Within r²SCAN+rVV10, Cu2BeSiTe4 in I-4 is found to have a static permittivity of 11.5.

Li2PtO2 in Immm was studied in r2SCAN, where its lattice thermal conductivity in its best direction at 300 K by the Boltzmann equation in r2SCAN equals 26.59 W/(m K).

DyMn6Sn6 in P6/mmm was studied in r2SCAN, where its bulk modulus equals 65 GPa.

Sr3Ga3N5 in P-1 was studied in an optimally tuned hybrid (PBE-based), where its tuned share of exact exchange at short range equals 18.7 % and its spread of the Wannier function that it's tuned on equals 1.97 Å².